* Zr5CuIn3 (P-62m), (10-12) surface: DFT-PBEsol surface energy 1.7 J/m²
* (101) chalcopyrite CdSb2Si surface: r2SCAN+rVV10 surface energy 0.7 J/m²
* (114) Fe3GaNi4 surface (I4/mmm, tetragonal): DFT (r2SCAN) surface energy 2.0 J/m²
* (012) Pd2ScSn2 surface (Pmmn, orthorhombic): DFT (r2SCAN) surface energy 1.1 J/m²
* (001) CaSbZr surface (P4/nmm, tetragonal): DFT (r2SCAN) surface energy 0.5 J/m²
* (401) AsGe2S2 surface (C2/m, monoclinic): r2SCAN+D4 (remark: perhaps lowered by a distortion) surface energy 0.2 J/m²
* (010) Hf3Ni2Si3 surface (Cmcm, orthorhombic), ISPIN = 1: DFT (r2SCAN) surface energy 2.1 J/m²
* (331) GePd7 surface (Fm-3m, cubic): DFT (r2SCAN) surface energy 1.6 J/m²
* (001) ScSnTi2 surface (Cmcm, orthorhombic): r2SCAN+rVV10 surface energy 1.8 J/m²
* (120) B2FeRh3Ru2Ti2 surface (Pbam, orthorhombic): DFT (r2SCAN) surface energy 2.7 J/m²
* (201) B2Co5GaSc2 surface (P4/mbm, tetragonal), ISPIN = 1: DFT-PBEsol surface energy 2.7 J/m²
* (101) Ag4F48Ta7V surface (P1, triclinic): r2SCAN+D4 surface energy 0.2 J/m²
* (110) CrCs12F28Ir3 surface (Immm, orthorhombic): DFT (r2SCAN) (remark: perhaps lowered by a distortion) surface energy 0.2 J/m²
* (100) CoIrV6 surface (Pm-3, cubic): DFT (r2SCAN) surface energy 3.0 J/m²
* (01-15) ordered Hg0.5Cd0.5Te surface (R3m, rhombohedral): r2SCAN+rVV10 (remark: may be polar) surface energy 0.4 J/m²
* TbSnGe (Cmcm), (151) surface: DFT (r2SCAN) surface energy 0.9 J/m²